rev-vdW-DF2 run on α-cristobalite SiO2(101) slab bearing 4.9 single silanols (≡Si-OH) per square nanometer of surface, band of the O-H stretch of weakly hydrogen-bonded OH bonded to Si (the lower in wavenumber of 2 such; one mode per cell) at the reacting site after the step La-O-H* + HfCl4 → La-O-HfCl3* + HCl (earlier: LaCp3 binds at O-H and loses Cp as CpH, then H2O replaces the grafted group's Cp with OH, releasing CpH (twice)), 1.6 nm² cell (remark: such values missed their lab check in r2SCAN+rVV10; the product may have lower forms) finished: harmonic frequency ω = 3540 cm⁻¹